Calculated properties

missing aluminum atom near the interface of Al0.5Ga0.5N coherently grown on GaN(0001), 1.6 Å into the Al0.5Ga0.5N from interface 1, the Ga face, (0001), of GaN against Al0.5Ga0.5N, at a site bonded to 4 N by DFT-HSE06 (remark: one site in one model; this method missed its lab check) => isotropic part of the 14N hyperfine tensor at the atom with the largest spin, charge state 0 12.9 MHz
interface-adjacent O interstitial in the Al2O3/GaN(0001) heterostructure, 3.2 Å into the GaN from interface 1, the Ga face, (0001), of GaN against Al2O3, bonded to 4 Ga at charge +2, bonded to 2 Ga + 1 N at charge 0 by DFT-HSE06 (remark: one site in one model; the defect moves or rebonds away from this site; this method missed its lab check) => isotropic part of the 14N hyperfine tensor at the atom with the largest spin, charge state +1 29.4 MHz